Computed values

Formula  Space group  Functional  Remark  Magnetization M [μB per atom]
TaCa3N3  Cmcm  r²SCAN  -  0.00
Sn4Al2O11  P-1  r2SCAN+rVV10  -  0.00
TiAl2Si  I4/mmm  r²SCAN  -  0.00
Sc3RhSi3  Pnma  r²SCAN  the magnetic order is undecided  0.03
ZrFeCl6  P-31c  r2SCAN+U+rVV10  the magnetic order is undecided  0.00
Zn2BaO3  Cmc2_1  HSEsol  -  0.00
NbTaMgBa3O9  P3m1  r²SCAN  -  0.00
paralaurionite (lead hydroxide chloride)  -  rev-vdW-DF2  -  0.00
Ni13Fe3  P-6m2  r²SCAN  -  1.15
niobium sesquioxide  C2/c  r2SCANh  -  0.00
Nb3Te4  P6_3/m  r²SCAN  -  0.00
SrPb3S4  R-3m  r²SCAN  -  0.00
AcPt2Zn4  P42/mnm  r²SCAN  -  0.00
BaLaBi  I4/mmm  r²SCAN  the magnetic order is undecided  0.27
SrZn2O3  Immm  r2SCAN0  -  0.00
Al4FeMn  P4/mmm  r2SCAN+rVV10  -  0.00
BaGa2O4  P63  r²SCAN  -  0.00
SnGaMg2  Amm2  r2SCAN+rVV10  -  0.00
Cd2K2Si2O7  C222_1  PBE0  -  0.00
BaCr2O6  Cmcm  r2SCAN+U  the magnetic order is undecided  0.00
CrTaO4  C2/m  r2SCAN+U  -  0.00
Sb3S4Cl  Cc  HSE  -  0.00
Ni2Cs3F7  I4/mmm  r2SCAN+U  -  0.00
Zn2Ag10La  C2/m  r²SCAN  -  0.00